Computed values

PBE+U run on AgNiFeF6 (P42nm, no. 102) finished: calculated gap between occupied and unoccupied bands at the sampled k-points (may overestimate the band gap, reported as 0 below 0.1 eV) = 1.55 eV
DFT (PBE) run on Li2PdO2 (Immm, no. 71), +1% (100) biaxial strain finished: minimum optical phonon frequency ω_min at the Γ point (imaginary modes negative) = 210.6 1/cm, average ε∞ = 5.329
RPBE run on Ba2LaNbO6 (C2/m, no. 12), ε_biax = +2% in the (001) plane, all other strains zero finished: hole conductivity effective mass (directional harmonic mean) = 2.250 m_e
PET-OMAD-S (machine-learned potential) run on BaSrTi2O6 (Fm-3m, no. 225), shear strain of +4.5% between the [110] and [001] directions finished: energy difference ΔE with respect to the unstrained lattice = 9.121 meV atom⁻¹, τ = 5.330 GPa
r2SCAN meta-GGA run on ZrMoSi2 (Pmm2) finished: average volume per atom = 16.5 Å³ per atom
PBE+D3(BJ) run on Ti2S3Se (P3m1), -2.4% biaxial strain in the (0001) plane finished: average volume per atom = 18.5 Å³ per atom
GFN1-xTB (tight binding) run on rutile TiO2 (P42/mnm) finished: calculated energy band gap = 1.49 eV; vs experimental value: band gap 3.0 eV (rutile, bulk)
r2SCAN meta-GGA run on cubic PbZrO3 (Pm-3m, no. 221) (remark: doubtful: it includes the strain energy of another functional's geometry) finished: relative energy E_rel (reference: Amm2 structure) = 47.46 meV atom⁻¹
DFT (PBE) run on Li2TaNbO6 (R-3), -1% biaxial strain in the (0001) plane finished: a-axis lattice constant = 5.156 angstrom, length of lattice vector c = 13.95 angstrom, ρ = 5.951 g/cc, mean nearest-neighbour (NN) spacing = 1.982 angstrom, shortest Ta–neighbor distance in the first coordination shell = 1.996 angstrom, first-shell Ta bond distance (max.) = 1.996 angstrom
DFT (PBEsol) run on InYAl2N4 (P3m1, no. 156) finished: me* = 0.21 m_e
optB88-vdW run on LiPdSi2 (Cmcm, no. 63) finished: average volume per atom = 16.6 Å³ per atom
r2SCAN meta-GGA run on KPdF3 (Pm-3m, no. 221) finished: speed of sound (longitudinal, polycrystalline) = 4.949 km/s, transverse elastic wave velocity in the polycrystal = 2.155 km/s, Debye temperature (elastic) = 292.4 K